DFT results

* hexagonal TlCuTe (P-6m2): r2SCAN+rVV10 (remark: with spin-orbit coupling) signed distance to the hull of all other phases (positive above) 57 meV per atom
* LaAuO2 (P63/mmc): DFT-HSE06 volume 19.3 Å3/atom
* rhombohedral ThHfZr2C4 (R3m): DFT-r2SCAN modulus of rigidity (G) 138 GPa, elastic modulus 337 GPa
* orthorhombic CuGeAsTe (Pca2_1): DFT-r2SCAN B0 62 GPa
* cubic Sc3TlB (Pm-3m), (110) face: DFT-PBEsol workfunction 2.92 eV
* monoclinic Rb2Sn3Br8 (C2/m): r2SCAN+rVV10 density ρ 3.89 g/cm³, signed distance to the hull of all other phases (positive above) 69 meV per atom, E_coh per atom 3.00 eV/atom
* Zr5BN4 (I4/m): DFT-r2SCAN elongation of the Wulff polyhedron 1.02, flatness of the equilibrium crystal habit 1, weighted surface energy of the Wulff shape 1.619 J/m², nanoparticle formation energy (size 5 nm) -1.534 eV/atom, sphericity of the equilibrium crystal shape 0.82
* tetragonal Ba8Sr23VO32 (P4/mmm): DFT-r2SCAN volume 18.1 Å3/atom
* CaF (P4/nmm): r2SCAN+rVV10 density ρ 2.30 g/cm³, signed distance to the hull of all other phases (positive above) 45 meV per atom, E_coh per atom 4.72 eV/atom, DOS at EF 0.27 per eV per atom
* monoclinic Ag16Mg8InGa7F56 (C2/m): DFT-HSE06 calculated bandgap energy 3.74 eV
* Mg32MnRh31Si32 (Cm): DFT-r2SCAN density ρ 5.55 g/cm³, signed distance to the hull of all other phases (positive above) 4 meV per atom, E_coh per atom 4.64 eV/atom, DOS at EF 0.37 per eV per atom
* CdZn4O5 (I-4m2): DFT-r2SCAN conduction-band density of states effective mass 0.15 m_e, DOS effective mass md* for holes 3.71 m_e, minimum interband spacing to the next-higher band over near-edge electron states 2.08 eV, electron effective mass in the lightest direction 0.16 m_e, effective electron mass mn* in the direction of largest mass 0.16 m_e, energy separation between the CBM and the opposite-spin conduction band edge 0.00 eV